Computed values

sphalerite-structure GaN:(Li,Ta) with 4.17 at.% Li and 4.17 at.% Ta relative to all cations (σ = 0, single SQS configuration, Ga44Li2Ta2N48) was studied in r2SCAN+rVV10, where its effective coordination number of Ga equals 3.9, its mean bond length at Ga sites equals 1.944 Å, its effective coordination number of Ta equals 4.0, its mean bond length at Ta sites equals 1.941 Å, its effective coordination number of Li equals 3.8 and its mean bond length at Li sites equals 2.009 Å.
layered hexagonal phase of GaN containing beryllium at 8.33% and germanium at 8.33% of the cation sites, constrained to stay flat (σ = 0, single SQS configuration, Ga40Be4Ge4N48) was studied in r2SCAN+rVV10, where its effective coordination number of Ga equals 3.5, its mean bond length at Ga sites equals 1.926 Å, its effective coordination number of Be equals 3.0, its mean bond length at Be sites equals 1.723 Å, its effective coordination number of Ge equals 3.7 and its mean bond length at Ge sites equals 1.876 Å.